Calculated properties

When diffusion of the pair of substitutional Si and a vacancy on Al sites along the (101)[010] symmetric tilt grain boundary in θ-CuAl2 is calculated with RPBE (remark: not checked against measurements; a lower structure of the clean boundary exists), the migration barrier (along [010]) is 0.74 eV, the migration barrier (along [-101]) is 0.74 eV, the migration barrier in the easiest direction minus the bulk's is 0.03 eV and the migration barrier in the easiest direction minus the bulk's, plus the segregation energy is -0.47 eV. We ran r2SCAN meta-GGA on Cd migration by the vacancy mechanism in RuAl [Pm-3m] (on Al's site, paired with a vacancy of Al) (remark: not checked against measurements; a structure wasn't relaxed in its final electronic state; an upper bound; activation energies built on it missed their lab check) and found that its migration barrier (in all three dimensions) is 3.69 eV and its top of the highest hop in which the guest moves (above the lowest guest-vacancy pair) is 3.67 eV.